Simulation summary

Sr₂YbSbBr₃ (P4/mmm, #123) by HSE06 => calculated least direct gap 2.00 eV, calculated band gap with spin-orbit coupling 1.71 eV, calculated least direct gap with spin-orbit coupling 1.71 eV
SrPdIn₂Si (I4mm, #107) by r2SCAN => electrons per atom (filled shells, Pd 4d) 9.4, band centre from the Fermi level (filled shells, Pd 4d) -3.28 eV, electrons per atom (filled shells, In 5s) 1.2, band centre from the Fermi level (filled shells, In 5s) -5.67 eV, electrons per atom (filled shells, In 5p) 2.1, band centre from the Fermi level (filled shells, In 5p) -3.33 eV
RbCdPuTe₃ (Cmcm, #63) by r²SCAN+rVV10 => band centre from the valence band top (filled shells, Pu 5f) -0.86 eV, electrons per atom (filled shells, Te 5s) 1.7, band centre from the valence band top (filled shells, Te 5s) -10.77 eV, electrons per atom (filled shells, Te 5p) 4.7, band centre from the valence band top (filled shells, Te 5p) -2.17 eV
CaNi3(CO3)4 (R32) by r²SCAN+U => mean spins with what they induce (Ni) 2 μB